Calculated properties

formula  space group  method  elastic modulus C$_{13}$ [GPa]  elastic modulus C$_{33}$ [GPa]  elastic modulus C$_{44}$ [GPa]  Poisson's ratio from the Hill-averaged bulk and shear moduli
tetragonal calcium hafnium nitride (CaHfN$_2$)  P4/nmm  DFT (PBEsol)  92.51  196.7  31.83  0.407